Computed values

Q: What does r2SCAN-D4//ωB97X-D3(BJ) give for gaseous WO(OH)⁻ (triplet, anion of: hydroxooxotungsten) (remark: the singlet is spin-contaminated, so the true gap is probably about twice this; a ground state's spin is unsure)?
A: The E(singlet) − E(triplet) is -0.05 eV.

Q: What does ωB97M-V//ωB97X-D3(BJ) give for gaseous IrF(NH2)⁻ (triplet, anion of: amidofluoroiridium) (remark: the singlet is spin-contaminated, so the true gap may differ much)?
A: The E(singlet) − E(triplet) is 0.21 eV.

Task: estimate the PBE0-D3(BJ)//ωB97X-D3(BJ) result for gaseous ReBr5 (name: rhenium pentabromide) (remark: the singlet is spin-contaminated, so the true gap is probably about twice this).
Answer: E(singlet) − E(triplet) 0.29 eV

Q: What does r2SCAN-D4//ωB97X-D3(BJ) give for gaseous SnI⁻ (triplet, anion of: tin monoiodide) (remark: the singlet is spin-contaminated, so the true gap is probably about twice this)?
A: The E(singlet) − E(triplet) is 0.20 eV.

Task: estimate the ωB97M-V//ωB97X-D3(BJ) result for gaseous Ni(dmap)⁺ (triplet, cation of: (1-dimethylamino-2-propoxo)nickel) (remark: the singlet is spin-contaminated, so the true gap may differ much).
Answer: E(singlet) − E(triplet) 0.32 eV

Q: What does PBE0-D3(BJ)//ωB97X-D3(BJ) give for gaseous Ti(OH)⁻ (triplet, anion of: hydroxotitanium) (remark: the singlet is spin-contaminated, so the true gap is probably about twice this)?
A: The E(singlet) − E(triplet) is 0.39 eV.

Q: What does r2SCAN-D4//ωB97X-D3(BJ) give for gaseous P(CF3) (name: (trifluoromethyl)phosphorus) (remark: the singlet is spin-contaminated, so the true gap is probably about twice this)?
A: The E(singlet) − E(triplet) is 0.29 eV.

Task: estimate the r2SCAN-D4//ωB97X-D3(BJ) result for gaseous Ir(SiH3) (name: (silyl)iridium) (remark: the singlet is spin-contaminated, so the true gap is probably about twice this).
Answer: E(singlet) − E(triplet) 0.23 eV

Q: What does PBE0-D3(BJ)//ωB97X-D3(BJ) give for gaseous ZrFCl (name: chlorofluorozirconium) (remark: the singlet is spin-contaminated, so the true gap is probably about twice this)?
A: The E(singlet) − E(triplet) is 0.18 eV.

Task: estimate the ωB97M-V//ωB97X-D3(BJ) result for gaseous ZrEt⁻ (triplet, anion of: ethylzirconium) (remark: the singlet is spin-contaminated, so the true gap is probably about twice this).
Answer: E(singlet) − E(triplet) 0.28 eV

Task: estimate the PBE0-D3(BJ)//ωB97X-D3(BJ) result for gaseous TiF2Cl⁻ (triplet, anion of: chlorodifluorotitanium) (remark: the singlet is spin-contaminated, so the true gap may differ much; a ground state's spin is unsure).
Answer: E(singlet) − E(triplet) 0.20 eV

Task: estimate the r2SCAN-D4//ωB97X-D3(BJ) result for gaseous ZrClI (name: chloroiodozirconium) (remark: the singlet is spin-contaminated, so the true gap is probably about twice this).
Answer: E(singlet) − E(triplet) 0.18 eV

Task: estimate the B2GP-PLYP-D3(BJ)//ωB97X-D3(BJ) result for gaseous WBr4 (name: tungsten tetrabromide) (remark: the singlet is spin-contaminated, so the true gap is probably about twice this).
Answer: E(singlet) − E(triplet) 0.32 eV

Q: What does B2GP-PLYP-D3(BJ)//ωB97X-D3(BJ) give for gaseous Ti(NEtMe)3⁻ (triplet, anion of: tris(ethylmethylamido)titanium) (remark: the singlet is spin-contaminated, so the true gap is probably about twice this)?
A: The E(singlet) − E(triplet) is 0.17 eV.

Task: estimate the r2SCAN-D4//ωB97X-D3(BJ) result for gaseous NbMe2⁺ (triplet, cation of: dimethylniobium) (remark: the singlet is spin-contaminated, so the true gap is probably about twice this).
Answer: E(singlet) − E(triplet) 0.30 eV

Q: What does ωB97M-V//ωB97X-D3(BJ) give for gaseous Mo(EtCp)(CO)⁺ (triplet, cation of: carbonyl(ethylcyclopentadienyl)molybdenum) (remark: the singlet is spin-contaminated, so the true gap may differ much)?
A: The E(singlet) − E(triplet) is 0.24 eV.

Q: What does B2GP-PLYP-D3(BJ)//ωB97X-D3(BJ) give for gaseous PdOF⁺ (triplet, cation of: fluorooxopalladium) (remark: the singlet is spin-contaminated, so the true gap is probably about twice this)?
A: The E(singlet) − E(triplet) is 0.45 eV.

Q: What does ωB97M-V//ωB97X-D3(BJ) give for gaseous Co(NH2)(chd) (name: amido(1,3-cyclohexadiene)cobalt) (remark: a ground state's spin is unsure)?
A: The E(singlet) − E(triplet) is 0.42 eV.

Task: estimate the B2GP-PLYP-D3(BJ)//ωB97X-D3(BJ) result for gaseous MoCpF2⁻ (triplet, anion of: (cyclopentadienyl)difluoromolybdenum).
Answer: E(singlet) − E(triplet) 0.25 eV and ΔE_elec (quintet − triplet) 0.54 eV

Q: What does r2SCAN-D4//ωB97X-D3(BJ) give for gaseous ReH4⁺ (triplet, cation of: rhenium tetrahydride) (remark: the singlet is spin-contaminated, so the true gap is probably about twice this)?
A: The E(singlet) − E(triplet) is 0.54 eV.

Task: estimate the r2SCAN-D4//ωB97X-D3(BJ) result for gaseous Ti(SH)⁺ (triplet, cation of: (sulfanyl)titanium) (remark: the singlet is spin-contaminated, so the true gap is probably about twice this).
Answer: E(singlet) − E(triplet) 0.52 eV

Q: What does ωB97M-V//ωB97X-D3(BJ) give for gaseous MoOCl(NEtMe) (name: chloro(ethylmethylamido)oxomolybdenum) (remark: the singlet is spin-contaminated, so the true gap may differ much; a ground state's spin is unsure)?
A: The E(singlet) − E(triplet) is 0.06 eV.

Task: estimate the r2SCAN-D4//ωB97X-D3(BJ) result for gaseous TaHF⁺ (triplet, cation of: fluorohydridotantalum) (remark: the singlet is spin-contaminated, so the true gap is probably about twice this).
Answer: E(singlet) − E(triplet) 0.22 eV

Task: estimate the r2SCAN-D4//ωB97X-D3(BJ) result for gaseous Ti(NEt2)⁻ (triplet, anion of: (diethylamido)titanium) (remark: the singlet is spin-contaminated, so the true gap is probably about twice this).
Answer: E(singlet) − E(triplet) 0.45 eV